Relaxed structures from a DFT study of the aqueous cleavage of the Sc-O bond of ScCl2(H2O)-OSc(OH)2(H2O) (a cluster model of Sc2O3) by H2O2 (keeping its O-O bond); 3 further explicit waters

They can include metastable forms and fragments. Learned potentials proposed many of the starting structures.

The reactants' complex (2 Cl, 14 H, 10 O and 2 Sc atoms, singlet), relaxed in B3LYP-D4 in a continuum of water:
28
pbc="F F F"
O 0.954 -3.22 1.945
Sc 0.586 -1.862 0.591
O -1.226 -2.484 0.012
O 2.697 -1.097 0.95
O -0.056 0.034 1.085
Sc 0.052 1.767 -0.086
O -2.158 1.584 -0.028
Cl -0.319 4.006 -1.064
Cl 2.542 1.959 0.137
O -2.699 -0.754 -1.162
O -2.075 -0.624 -2.458
O -0.184 2.818 1.901
O 1.233 -1.548 -1.457
O 0.13 0.749 -1.842
H 1.8 -3.321 2.402
H -1.517 -3.404 -0.052
H 3.03 -1.177 1.858
H 2.784 -0.143 0.717
H -2.452 0.708 -0.415
H -2.661 2.272 -0.49
H -2.142 -1.485 -0.699
H -1.256 -0.077 -2.259
H -0.769 0.062 1.742
H 0.219 2.406 2.682
H 0.003 3.768 1.973
H 0.859 -0.634 -1.721
H 2.188 -1.515 -1.627
H 0.437 1.212 -2.636

An intermediate (2 Cl, 14 H, 10 O and 2 Sc atoms, singlet), relaxed in B3LYP-D4 in a continuum of water:
28
pbc="F F F"
O 1.545 -0.19 2.243
Sc 0.968 -0.039 0.377
O 1.346 2.064 0.004
O 3.014 -0.526 -0.306
O -0.996 0.499 0.774
Sc -2.215 1.623 -0.397
O 0.54 -0.04 -1.815
Cl -3.768 3 0.869
Cl -3.669 -0.127 -1.406
O -0.828 2.964 -1.017
O -1.169 1.976 -2.072
O -0.861 0.028 3.515
O -1.236 -2.178 -1.907
O 0.363 -2.145 0.254
H 2.323 -0.578 2.666
H 2.121 2.311 -0.522
H 3.786 -0.358 0.259
H 3.295 -0.348 -1.218
H 0.009 -0.818 -2.089
H -0.045 0.753 -2.02
H -1.461 -2.904 -2.508
H 0.526 2.507 -0.432
H -1.184 -0.844 3.786
H -1.205 0.359 1.727
H 0.074 -0.122 3.221
H -2.061 -1.664 -1.776
H -0.241 -2.355 -0.504
H 1.03 -2.848 0.293

An intermediate (2 Cl, 14 H, 10 O and 2 Sc atoms, singlet), relaxed in B3LYP-D4 in a continuum of water:
28
pbc="F F F"
O 1.412 -0.611 -0.661
Sc 0.665 -0.46 1.442
O 1.842 1.404 1.422
O -0.337 -2.316 0.95
O -1.037 0.483 0.74
Sc -2.112 0.199 -1.033
O -3.462 0.07 -2.845
Cl -1.297 2.39 -1.987
Cl -4.286 0.306 0.173
O -1.732 -1.793 -1.11
O -0.81 -1.022 -1.978
O 1.755 2.121 -1.15
O 0.391 -0.37 3.355
O 2.514 -1.666 1.776
H 1.726 0.25 -1.01
H 1.624 2.077 2.085
H 0.197 -3.115 0.824
H -0.914 -2.192 0.101
H -3.104 0.314 -3.714
H -4.347 0.468 -2.799
H 3.175 -1.751 1.071
H 0.599 -0.83 -1.224
H -1.41 1.144 1.342
H 2.329 2.733 -1.636
H 0.915 -0.398 4.165
H 0.837 2.309 -1.449
H 3.006 -1.6 2.61
H 1.863 1.857 0.538

An intermediate (2 Cl, 14 H, 10 O and 2 Sc atoms, singlet), relaxed in B3LYP-D4 in a continuum of water:
28
pbc="F F F"
O 1.887 -2.258 -1.175
Sc 0.587 -1.338 0.321
O -1.088 -2.282 -0.12
O 0.991 0.453 -0.745
O -0.568 0.175 1.561
Sc -2.356 1.494 0.62
O -2.928 -0.494 -0.01
Cl -2.922 1.901 2.991
Cl -4.397 2.383 -0.39
O -1.012 2.961 0.352
O -1.004 2.014 -0.79
O 0.93 2.234 2
O 1.505 -2.096 1.831
O 2.345 -0.343 -3.027
H 2.171 -1.691 -1.936
H -1.336 -3.151 0.227
H 1.426 0.389 -1.623
H 0.225 1.145 -0.786
H -3.622 -0.649 -0.668
H -2.254 -1.258 -0.077
H 3.244 -0.027 -3.215
H 2.662 -2.766 -0.887
H -0.882 -0.244 2.381
H 1.783 2.142 1.548
H 2.297 -1.838 2.322
H 0.316 2.659 1.333
H 1.909 -0.41 -3.891
H 0.093 0.896 1.852

An intermediate (2 Cl, 14 H, 10 O and 2 Sc atoms, singlet), relaxed in B3LYP-D4 in a continuum of water:
28
pbc="F F F"
O 2.621 -2.259 -0.649
Sc 1.094 -1.263 -0.109
O -0.416 -2.168 -1.07
O 1.308 0.369 -1.484
O -0.714 0.092 0.71
Sc -2.242 1.317 -0.644
O -2.433 -0.685 -1.41
Cl -4.047 2.093 -2.105
Cl -3.376 1.735 1.516
O -0.909 2.822 -0.571
O -0.651 1.935 -1.729
O 0.707 2.226 1.433
O 0.647 -2.397 1.752
O 2.27 0.019 1.331
H -0.256 -2.726 1.891
H -1.636 -1.342 -1.329
H 0.538 1.06 -1.548
H 2.142 0.862 -1.488
H -2.903 -0.879 -2.235
H -0.276 -2.885 -1.703
H 3.204 0.145 1.104
H 3.31 -2.727 -1.131
H -1.2 -0.438 1.365
H 0.497 2.79 2.191
H 0.932 -2.029 2.605
H 0.186 2.584 0.651
H 1.879 0.922 1.429
H -0.275 0.824 1.225

An intermediate (2 Cl, 14 H, 10 O and 2 Sc atoms, singlet), relaxed in B3LYP-D4 in a continuum of water:
28
pbc="F F F"
O 2.279 0.255 -0.766
Sc 1.197 -0.122 1.179
O 1.028 2.136 0.932
O 1.219 -2.054 0.501
O -0.777 -0.087 0.498
Sc -1.42 -0.189 -1.487
O -3.173 1.081 -0.726
Cl -0.589 2.22 -1.882
Cl -2.706 -0.54 -3.598
O -0.107 -1.942 -1.663
O 0.382 -0.709 -2.282
O 3.334 0.046 1.817
O 0.785 -0.162 3.096
O -2.852 -1.759 -0.669
H 2.482 1.168 -1.019
H 0.522 2.323 0.108
H 0.467 -2.049 -0.791
H 2.074 -2.487 0.366
H -4.075 0.75 -0.863
H -3.171 1.998 -1.045
H -2.944 -1.762 0.297
H 1.634 -0.095 -1.453
H -1.36 0.466 1.038
H 3.587 0.301 2.718
H 1.367 0.021 3.845
H 4.029 0.377 1.228
H -3.756 -1.779 -1.021
H 0.545 2.591 1.641

An intermediate (2 Cl, 14 H, 10 O and 2 Sc atoms, singlet), relaxed in B3LYP-D4 in a continuum of water:
28
pbc="F F F"
O 1.375 -0.964 1.839
Sc 1 -0.715 -0.103
O 1.478 1.247 -0.249
O 3.032 -1.408 -0.726
O -1.035 -0.385 0.109
Sc -2.25 1.167 -0.601
O 0.627 -0.583 -2.331
Cl -3.807 3.112 -0.717
Cl -3.841 -0.408 -1.61
O -0.554 2.391 -1.158
O -1.064 1.498 -2.207
O -0.129 0.922 3.035
O -2.184 1.666 1.533
O 0.53 -2.897 -0.413
H 1.295 -1.82 2.281
H 2.289 1.524 -0.698
H 3.785 -1.237 -0.138
H 3.344 -1.218 -1.626
H 0.186 -1.34 -2.746
H -0.001 0.189 -2.424
H -1.409 1.384 2.108
H 0.34 1.947 -0.814
H -0.405 0.595 3.905
H -1.38 -0.798 0.914
H 0.426 0.191 2.637
H -2.475 2.538 1.837
H -0.342 -3.132 -0.769
H 1.169 -3.468 -0.869

An intermediate (2 Cl, 14 H, 10 O and 2 Sc atoms, singlet), relaxed in B3LYP-D4 in a continuum of water:
28
pbc="F F F"
O 3.131 -1.728 -0.337
Sc 1.205 -0.648 0.011
O 0.21 -1.564 -1.464
O 1.867 0.927 -1.048
O -0.486 0.254 0.764
Sc -1.849 1.555 -0.211
O -1.975 -0.157 -1.678
Cl -3.65 2.571 -1.648
Cl -2.478 2.708 1.975
O -0.509 3.058 -0.387
O -0.273 2.235 -1.578
O -3.461 0.151 0.677
O 0.858 -2.434 1.354
O 2.282 0.064 1.883
H 3.401 -2.46 0.241
H -1.139 -0.729 -1.683
H 0.615 1.753 -1.384
H 2.548 1.515 -0.691
H -2.13 0.113 -2.595
H 0.629 -1.869 -2.281
H 1.971 0.898 2.27
H 3.938 -1.226 -0.534
H -0.849 -0.137 1.572
H 0.056 -2.959 1.199
H 0.921 -2.321 2.316
H -4.027 0.589 1.333
H 3.251 0.119 1.878
H -4.059 -0.278 0.045

An intermediate (2 Cl, 14 H, 10 O and 2 Sc atoms, singlet), relaxed in B3LYP-D4 in a continuum of water:
28
pbc="F F F"
O -1.262 0.759 1.581
Sc 0.702 0.507 1.852
O 1.411 1.185 3.531
O 0.521 -1.514 2.665
O 1.309 -0.496 0.118
Sc 0.557 -0.286 -1.795
O -0.615 -0.055 -3.701
Cl 2.632 -0.664 -3.009
Cl -0.276 -2.672 -1.832
O -1.933 1.557 -1.407
O -1.492 0.281 -0.896
O 0.637 1.752 -1.762
O 1.219 2.277 0.696
O -1.073 -3.059 1.223
H -1.916 0.33 2.151
H 2.278 1.148 3.956
H -0.088 -2.127 2.155
H 0.313 -1.62 3.606
H -0.987 -0.851 -4.115
H -1.352 0.577 -3.633
H -1.042 1.96 -1.628
H -1.464 0.439 0.132
H 1.755 -1.34 0.289
H 1.012 2.19 -0.297
H 1.089 2.259 -2.451
H 0.91 3.148 0.987
H -0.851 -2.923 0.276
H -1.992 -2.76 1.307

An intermediate (2 Cl, 14 H, 10 O and 2 Sc atoms, singlet), relaxed in B3LYP-D4 in a continuum of water:
28
pbc="F F F"
O -1.654 0.906 1.047
Sc 0.093 0.13 1.736
O 2.195 -0.337 2.456
O -0.533 -0.959 3.238
O 0.185 -1.357 0.258
Sc -0.229 -1.331 -1.762
O -1.017 -1.111 -3.864
Cl 1.651 -2.724 -2.488
Cl -1.943 -3.138 -1.566
O -1.69 1.411 -2.049
O -1.879 0.179 -1.32
O 0.715 0.455 -2.1
O 1.279 1.33 0.275
O 0.359 1.974 3.009
H -2.473 0.859 1.559
H 2.346 -1.168 2.934
H -0.049 -1.398 3.948
H 2.936 -0.246 1.836
H -1.763 -1.68 -4.116
H -1.281 -0.207 -4.104
H -0.704 1.348 -2.22
H -1.844 0.49 -0.303
H 0.226 -2.245 0.645
H 1.121 1.052 -0.688
H 1.392 0.565 -2.781
H 1.18 2.293 0.307
H 0.198 2.84 2.601
H 1.184 2.069 3.511

The products' complex (2 Cl, 14 H, 10 O and 2 Sc atoms, singlet), relaxed in B3LYP-D4 in a continuum of water:
28
pbc="F F F"
O 2.591 -2.218 -1.183
Sc 1.531 -1.224 0.511
O -0.189 -2.059 -0.099
O 1.275 0.458 -0.916
O 0.655 0.219 1.858
Sc -2.563 1.31 -0.571
O -1.888 -0.605 -1.274
Cl -4.313 0.263 0.84
Cl -3.331 1.862 -2.867
O -1.193 1.659 0.862
O -0.688 2.065 -0.472
O -3.432 3.332 -0.096
O 2.066 -2.466 1.916
O 3.557 -0.224 0.743
H 2.085 -2.428 -1.985
H -0.571 -2.838 0.327
H 1.265 0.216 -1.855
H 0.491 1.099 -0.776
H -2.506 -1.182 -1.747
H -1.215 -1.22 -0.777
H 4.011 -0.286 1.599
H 3.44 -1.858 -1.487
H 0.394 -0.087 2.739
H -3.615 3.553 0.832
H 2.805 -2.476 2.538
H -4.198 3.648 -0.602
H 3.655 0.697 0.454
H -0.117 0.79 1.489

The reactants' complex (2 Cl, 14 H, 10 O and 2 Sc atoms, singlet), relaxed in B3LYP-D4 in a continuum of water:
28
pbc="F F F"
O 1.585 -1.87 -1.474
Sc -0.216 -0.269 1.375
O 0.878 0.494 3.15
O -1.298 -1.4 2.51
O -0.949 -0.81 -0.503
Sc 0.165 -0.799 -2.362
O -1.546 1.467 1.471
Cl -1.632 -2.154 -3.335
Cl 1.428 -0.524 -4.483
O -1.974 2.132 -1.054
O -2.809 0.999 -1.377
O 0.231 1.224 -2.047
O 1.169 1.209 0.399
O 1.392 -1.698 1.063
H 2.423 -2.102 -1.898
H 0.907 -0.006 3.981
H 1.723 0.966 3.079
H -1.143 -2.121 3.133
H -1.309 2.193 2.069
H -1.716 1.873 0.572
H -1.091 1.888 -1.506
H -2.276 0.246 -1.004
H -1.457 -1.635 -0.43
H 2.106 0.962 0.386
H 0.689 1.771 -2.702
H 0.899 1.32 -0.566
H 2.245 -1.543 1.496
H 1.575 -1.813 0.059
